Compound	Space group	Functional	V/N [Å³/atom]
C2 Hf3 N1	C2/m, #12	r2SCAN	12
CuGa2PSe2	I-4m2	r2SCAN	21